First-principles data

Task: estimate the HSEsol result for TaNbSn (100) (I4mm) (12.3 Å film).
Answer: E_vac − EF 3.96 eV

Q: What does HSE06 hybrid DFT give for In3Ga2As2PSb2 (C2)?
A: The theoretical Eg is 0.38 eV.